DFT results

formula; space group; case; functional; remark; result
BiMnSe3(0 1 0) slab; P2_1/m; 12.7 Å slab; DFT (LDA); doubtful: it includes the strain energy of another functional's geometry; surface energy 0.45 J/m²
Fe5Al8; I-43m; -; PBEsol+DMFT; -; "largest lasting moment of a d shell in the paramagnet 1.314 μB; largest instantaneous moment of a d shell 2.055 μB"
USeO5; P2_1/m; 2D sheet, 1L nanosheet; HISS; -; "theoretical smallest direct gap 5.570 eV; hole mass (harmonic mean over directions) 2.658 m_e"
La2ScPt2; P4/mbm; Co substituting for Pt, 1 in 12; MS0; -; density of states within about 0.4 eV of the Fermi level 0.947 states/eV per atom
ruthenium trioxide(11-20) slab; P6_322; 4.7 Å slab; HSE12; doubtful: it includes the strain energy of another functional's geometry; surface energy -0.02 J/m²
Y6PSe3S2; C2/m; -; PET-OMat-S (machine-learned potential); -; volume 22.9 Å³ per atom
SnNb2MoS8; P3m1; neutral S vacancy defect (Vac_{S}) (site 1 of 8), 36-atom cell, chemical potentials of the pure elements; r2SCAN+rVV10; doubtful; formation energy 2.63 eV
ordered GeSe0.4Te0.6; Cm; neutral Ge vacancy defect (Vac_{Ge}) (site 4 of 5), 30-atom cell, chemical potentials of the pure elements; WC; doubtful: it includes the strain energy of another functional's geometry; formation energy 0.86 eV
NbW4CN4; P3m1; P substituting for N (P_{N}) (site 3 of 4), 8.33% P doping; r2SCAN+SOC; -; density of states within about 0.4 eV of the Fermi level 0.389 states/eV per atom
ZrNiB4; Cmmm; Co substituting for Ni (Co_{Ni}), 1/4 substitution; DFT-HSE06; -; density of states within about 0.4 eV of the Fermi level 0.206 states/eV per atom
Cd3S2Te; Cm; neutral Te vacancy defect (Vac_{Te}) (site 2 of 2), 36-atom cell, chemical potentials of the pure elements; OFR2; doubtful: it includes the strain energy of another functional's geometry; formation energy 2.42 eV
Ca3Ni4In4; I-43m; -; DFT-PBEsol; -; "density of states within about 0.4 eV of the Fermi level 0.625 states/eV per atom; shear modulus (Hill average) 26.17 GPa; Young's modulus (Hill average) 70.36 GPa; elastic constant C11 96.72 GPa; elastic constant C12 64.45 GPa; elastic constant C44 36.20 GPa"